Computed values

Si2GeSn [P-4m2], +1% biaxial strain in the (110) plane
functional: DFT (LDA)
remark: doubtful: the gap is so narrow that the bands may be crossed or inverted
calculated minimum direct band gap: 0.096 eV

SnGe3SSe3 [Pm], +3% uniaxial strain along [001]
functional: HSE06@PBE
calculated minimum direct band gap: 1.330 eV

LiNbS₃ [R3c]
functional: DFT-PBE
calculated minimum direct band gap: 1.007 eV

ClLiNY [R3m]
functional: GW (G0W0 from PBE)
calculated minimum direct band gap: 4.755 eV